Sc4Se3SCl4 (No. 6) by r2SCAN+D4 => enthalpy of formation -2.19 eV atom⁻¹
LaZr4Ru3Sn (P4/nmm) by r2SCAN => enthalpy of formation -0.68 eV atom⁻¹
ordered Mg0.8Cd0.2S (No. 87) by HSE06+D3 => enthalpy of formation -1.50 eV atom⁻¹
Pb3Gd2Zr3O12 (lead gadolinium zirconium oxide) (No. 229) by r2SCAN => enthalpy of formation -2.79 eV atom⁻¹
BiReO4 (bismuth rhenium oxide) (No. 15) by r2SCAN => enthalpy of formation -1.52 eV atom⁻¹
Fe3NiP3 (iron nickel phosphide) (No. 62) by r2SCAN => enthalpy of formation -0.37 eV atom⁻¹
In4Ga3O9(AsO4) (R3) by r2SCAN+rVV10 => enthalpy of formation -1.80 eV atom⁻¹
Co-Ni-Al compound Co5Ni4Al11 (No. 166) by r2SCAN => enthalpy of formation -0.59 eV atom⁻¹
Hf5C4N (No. 166) by r2SCAN => enthalpy of formation -1.29 eV atom⁻¹
Li2CdSiTe4 (I-4) by HSE06+D3 => enthalpy of formation -0.58 eV atom⁻¹
Ca3MgHfSi3O12 (Ia-3) by r2SCAN => enthalpy of formation -3.34 eV atom⁻¹
Ba3Cu3AuSi2 (P-62m) by r2SCAN => enthalpy of formation -0.38 eV atom⁻¹
LuTiN2 (lutetium titanium nitride) (No. 166) by r2SCAN => enthalpy of formation -1.93 eV atom⁻¹
Sc-Co-Pt-Sn compound ScCoPt5Sn (No. 123) by r2SCAN => enthalpy of formation -0.71 eV atom⁻¹
FeScSi2O7 (No. 5) by r2SCAN+U => enthalpy of formation -2.98 eV atom⁻¹
Co2AlB2 (C2/m) by r2SCAN => enthalpy of formation -0.28 eV atom⁻¹